Simulation summary

r²SCAN shifted to the HSE06 gap predicts that Cs7Au5O2 (space group Immm) has a computed onset above band gap of 0.69 eV, an onset of direct absorption at 10 per μm of 3.72 eV, a direct absorption at 589 nm of 0.21 per μm and an efficiency of an ideal solar cell 0.5 μm thick by direct absorption of 10.9 %.

r²SCAN+rVV10 shifted to the HSE06 gap predicts that SrGeAs$_{2}$ (space group C2/c) has a computed onset above band gap of 0.29 eV, an onset of direct absorption at 10 per μm of 1.85 eV, a direct absorption at 589 nm of 14 per μm and an efficiency of an ideal solar cell 0.5 μm thick by direct absorption of 26.0 %.